{"compound": "gaseous ZrC10H27N3Si in the saturated vapor over solid Zr2(C6H15NSi)2(NMe2)4 (C6H15NSi has SMILES CC[Si]([N-2])(CC)CC)", "system": "molecular crystal, space group P21/c, 2 formula units per primitive cell, hypothetical packing copied from the Ti analogue", "method": "PBE0-D4//rev-vdW-DF2", "remark": "the same calculation in rev-vdW-DF2 missed its lab check on differences between like compounds; melting and decomposition are ignored; this method overstates metal-organics' vapor pressures, on average over tenfold", "mole fraction (at the temperature where the vapor pressure is 1 Torr)": 2.3e-26}